Simulation summary

r²SCAN+rVV10 gives Ra₃Ba₃Sb₂N₂ (P-6m2) a V/N of 34.1 Å3/atom.